Simulation summary

Q: What does DFT (PBE) give for the (110) surface of Fe3CoB2 in Fmm2 (7.2 Å film)?
A: The mean nearest-neighbour (NN) spacing is 2.046 Å, the slab thickness d between the centres of the outermost atoms is 6.491 Å and the shortest interatomic distance d_min is 1.915 Å.

Task: estimate the revPBE result for the Cd_Al defect in aluminium nitride in Cmc2₁ (under +3% of biaxial strain in the (10-10) plane, 12.5% Cd).
Answer: total magnetization of the cell 1 μ_B and maximum spin magnetic moment on a single atom 0.104 μ_B

As measured, LiBr (Fm-3m) has an electronic permittivity of 3.16 and a refractive index of 1.78 (rocksalt, single crystal).
Task: estimate the DFT (r2SCAN) result for rock-salt lithium bromide in Fm3̄m.
Answer: one-third of the trace of the high-frequency dielectric tensor 3.216, orientationally averaged refractive index in the long-wavelength limit 1.793 and optical anisotropy Δn (ne − no) 0.000

Q: What does DFT (PBEsol) give for a neutral O vacancy in Bi2O2Se in I4/mmm (25-atom cell, from the pure elements)?
A: The energy of formation is 3.35 eV.

When ZnSiO3 (phase not stated) is measured, the formation enthalpy is -1260 kJ/mol, or -2.612 eV/atom (298 K).
Q: What does PBE+D3 give for zinc metasilicate in R32 (remark: doubtful: it includes the strain energy of another functional's geometry)?
A: The formation energy is -2.09 eV atom⁻¹.

Task: estimate the DFT (PBEsol) result for the N_C defect in α-tungsten monocarbide (1 in 18).
Answer: D(E) averaged from about 0.4 eV below to about 0.4 eV above EF 0.120 states/eV per atom

Task: estimate the SevenNet-0 (machine-learned potential) result for rutile germanium oxide(100) surface in P4₂/mnm (11.2 Å film).
Answer: surface energy γ 0.78 J m-2

Task: estimate the DFT (PBEsol) result for SrZnNF(100) surface in P4/nmm (3.7 Å film).
Answer: valence band maximum below the vacuum level 3.10 eV